DFT results

gas-phase dissociation SiF3(NEtMe)⁺ → SiF2(NEtMe)⁺ + F by ωB97M-V//ωB97X-D3(BJ) (remark: not checked against measurements) => reaction energy for dissociation at 0 K 5.13 eV